Calculated properties

Calculations on a C atom (bonded to H and 2 C, and to Si of the surface) of intact adsorbed Pt(MeCp)Me3 on bare NiSi(010), in the setting Pnma, whose b is the shortest axis (coverage 0.89 per nm²) with PBEsol ΔSCF on r²SCAN+rVV10 geometries (remark: not checked against measurements; the thin slab distorts; the surface is metastable, as it has a lower form; partly dissociated, with a bond stretched by over 18%; at best metastable, as a reacted form is lower) yield a core-level C 1s binding-energy shift (relative to C bonded to H, 2 C and Pt in gaseous Pt(MeCp)Me3, 1.41, 1.43 and 2.33 Å from its heavy neighbours, after adding the adsorbate-free surface's work function) of -1.05 eV.
With RPBE ΔSCF on r²SCAN+rVV10 geometries, we obtain for a C atom (in C4F3; bonded to F and 2 C, and to W of the surface) of reacted hexafluorobutadiene (split into 3 × F (on W) and C4F3 (on W)) on pristine W(110) (surface concentration Γ = 0.88 nm⁻²) (remark: not checked against measurements; other products may be lower) a core-level C 1s binding-energy shift (relative to C bonded to 2 C and F in gaseous C4F6, after adding the adsorbate-free surface's work function) of -3.01 eV.